Simulation summary

crystal, case, functional, remark, log10 of the reaction probability per collision (250 °C)
bare TiN(100) surface, "reaction RuCpEt(CO)2 → Ru(C5H5)Et(CO)* + CO* (RuCpEt(CO)2 = dicarbonyl(cyclopentadienyl)(ethyl)ruthenium) at a full inhibitor layer of acetylacetone (enol) (bound by Hacac → C5H7O2* + ½ H2; 3.4 per nm²), 1.78 nm² cell, gas at 10 Pa", transition-state theory on rev-vdW-DF2//r2SCAN+rVV10, "not checked against measurements; from a constrained structure, not a true saddle; with estimated vibrations", -43.6